First-principles data

PBEsol (partly with r2SCAN force constants) + T-matrix and Boltzmann transport gives Na on the Si site (NaSi) in beta-SiC (charge q = 0, 2S = 3) (remark: the same calculation in r2SCAN missed its lab check; leaves out scattering by the defect's spin or reorientation; may not be converged in the phonon mesh; the change in the bonds probably reaches beyond the atoms calculated; from a small supercell, whose images affect the defect strongly) a threshold defect concentration (lowering the lattice thermal conductivity at 300 K by 10%) of 2.8e+18 cm⁻³ and a threshold defect concentration (lowering the lattice thermal conductivity at 300 K by 50%) of 5.9e+19 cm⁻³.